KMnSbI6 [P312]
functional: HISS
largest on-site spin moment: 4.747 μB